Calculated properties

Y3PTe2, (10-10) slab, approximately 11 Å thick, indexed in the ordered unit cell, with Se on the outermost Te sites by DFT-r2SCAN => work function Φ 3.34 eV
ZrAuGa2 (No. 123) by r2SCAN-L => density of electronic states g(E) within roughly 0.4 eV on either side of the Fermi level 0.386 states/eV per atom
TiNi5Cu2 (I4/mmm), neutral Cu vacancy, 32-atom cell by DFT (LDA) => density of electronic states g(E) within roughly 0.4 eV on either side of the Fermi level 0.937 states/eV per atom
YRh2Ga2 (No. 129), (100)-oriented surface, film 6.3 angstroms in thickness by HISS (remark: doubtful: it includes the strain energy of another functional's geometry) => E_surf 1.56 J m⁻²